At the r2SCAN level, CaIr3Ga2 (P6/mmm) shows a formation energy of -0.55 eV per atom.